Measurements on Y2O3 (Ia-3) find a static permittivity of 15 (approximate value). With DFT (PBEsol), we obtain for A-type Y2O3 an ε(0) of 19.
Calculations on Zn6InSn in P-6m2 with optB88-vdW yield a calculated electronic band gap of 0.0 eV.